crystal & symmetry & system & theory & result \\
\hline
trigonal Rh$_{3}$Ag$_{2}$Sb & No. 164 & +2.4% biaxial strain in the (0001) plane, other dimensions held & DFT (r2SCAN) & DOS near E$_{F}$ (about ±0.2 eV) 0.891 states/eV per atom; elastic strain energy 21.31 meV/atom; mean in-plane stress σ$_{∥}$ (positive = tensile) 8.363 GPa \\
Au2MgSiSe2Te2 & C2 & - & TASK & direction-averaged hole mass m$_{h}$ (harmonic mean) 0.675 m0 \\
orthorhombic LiMgGaO$_{3}$ & No. 44 & on the lattice of LiMgInO3 & ωB97X & calculated minimum direct energy gap 9.075 eV \\
triclinic disodium diselenide & No. 2 & - & hybrid DFT (HSE06) & calculated bandgap energy 1.96 eV \\
monoclinic Pb$_{4}$ZnCuO$_{6}$ & No. 12 & - & DFT (r2SCAN) & highest spin magnetic moment among all atomic sites 0.546 Bohr magnetons \\
monoclinic ordered Hf$_{0.5}$Ti$_{0.5}$Ge & No. 10 & - & hybrid DFT (HSE06) & formation energy -0.51 eV per atom \\
Tl3H2F & Immm & at 1.5 GPa & hybrid DFT (HSE06) & DOS near E$_{F}$ (about ±0.2 eV) 0.062 states/eV per atom \\
tetragonal KAuO & No. 139 & - & DFT (r2SCAN) & formation energy -0.96 eV per atom \\
SrAuAg & P-6m2 & - & DFT (r2SCAN) & (ρλ)_ab 15.53 10⁻¹⁶ Ω m²; ρλ along the c-axis 26.39 10⁻¹⁶ Ω m² \\
cubic TiIrCoIn & No. 216 & on the lattice of ScIrCoIn & DFT-PBEsol & lowest zone-center optical phonon frequency (negative if imaginary) 142.2 cm⁻¹ \\
ZrTi2S2Se4 & P3m1 & on the lattice of ZrSn2S2Se4 & HSE06+D3(BJ) & calculated bandgap energy 0.73 eV \\
tetragonal CaPbMo$_{2}$O$_{8}$ & No. 82 & - & DFT (LDA) & formation energy -2.36 eV per atom \\